First-principles data

Q: What does rev-vdW-DF2 give for SnGe3Se3Te (space group Pm) (+1.2% biaxial strain in the (001) plane)?
A: The theoretical energy gap is 0.54 eV.

Task: estimate the r2SCAN meta-GGA result for ordered ScIn0.5Ga0.5O3 (space group R3, rhombohedral) (R3 ordered phase, 33% dissimilar pairs).
Answer: E_form -2.82 eV atom⁻¹

Q: What does MS0 give for Rh5RuAl6 (space group Cmmm, orthorhombic)?
A: The electronic density of states near the Fermi level (within about 0.4 eV) is 0.151 states/eV per atom.

Q: What does evGW0@r2SCAN give for LaInS2 (space group R-3m, rhombohedral) (+3% (0001) biaxial strain, out-of-plane dimension fixed)?
A: The theoretical lowest direct bandgap is 2.938 eV.

Task: estimate the DFT-LDA result for Y2S2Se (space group Immm, orthorhombic).
Answer: average electron effective mass 0.41 m0

Q: What does HSE06 hybrid DFT give for CsBiSSe (space group R3m, rhombohedral) (+0.8% (0001) biaxial strain)?
A: The average electron effective mass is 0.22 m0.

Task: estimate the PET-OMat-S (machine-learned potential) result for Na2LuScTe4 (space group P2/m, monoclinic).
Answer: volume 30.3 Å3/atom

Task: estimate the r2SCAN-L result for TiMo5Ge2 (space group P-4m2) (at 12 GPa).
Answer: electronic density of states near the Fermi level (within about 0.2 eV) 0.448 states/eV per atom

Q: What does DFT (PBEsol) give for GdYO4 (space group C2/m, monoclinic) (C2/m ordered phase, 64% dissimilar pairs)?
A: The largest on-site spin moment is 6.775 μB and the energy relative to the ordered Cm structure is 0.157 meV per atom.

Q: What does r2SCAN meta-GGA give for PtPd2Cu9 (space group I4/mmm) (I4/mmm order with 56% unlike pairs)?
A: The electronic density of states near the Fermi level (within about 0.4 eV) is 0.356 states/eV per atom and the energy relative to the ordered P4/mmm structure is -2.076 meV per atom.

Task: estimate the HSEsol result for La2Y2In2O (space group I4/mmm, tetragonal) (remark: doubtful: the average over energy may be far from the value at the Fermi level itself, and can even change the other way).
Answer: electronic density of states near the Fermi level (within about 0.2 eV) 0.379 states/eV per atom

Task: estimate the vdW-DF3-opt1 result for HfWO4 (space group I-4m2, tetragonal).
Answer: theoretical energy gap 0.00 eV